Formula, Space group, Method, Formation energy [eV per atom]
Ru₂Al₃, "P-3m1, No. 164", RPA@r2SCAN, -0.4
LiSe8, P-1, r2SCAN+D3(BJ), -0.1